GGA-PBEsol run on CoPtNi₃Al₃ in P4mm, No. 99, neutral nickel-on-cobalt antisite defect (Ni_Co), calculated in a cell of 32 atoms finished: density of states within about 0.4 eV of the Fermi energy = 0.721 states/eV per atom
GGA-PBEsol run on NbIn in I4/mmm, No. 139, thallium atom occupying an indium lattice site (Tl_In), 1/12 substitution finished: density of states within about 0.4 eV of the Fermi energy = 0.629 states/eV per atom